Calculated properties

a lone NO molecule on free-standing monolayer h-BN with a 10-atom double-hexagon pore, one H bonded to each of its 8 edge atoms (at the saddle point for crossing the sheet, with one of the relaxed defect's two inequivalent sides defined as upper) was studied in r2SCAN+rVV10, where its height of its centre of mass above the sheet's mid-plane equals 0.06 Å, its lateral distance of its centre of mass from the defect's centre equals 0.22 Å, its acute angle between the line from the molecule's N to its O and the sheet's normal equals 6 degrees, its Bader charge of the molecule equals -0.03 e, its shortest distance from the molecule's O to the sheet's H equals 2.26 Å and its shortest distance from the molecule's N to the sheet's H equals 2.41 Å.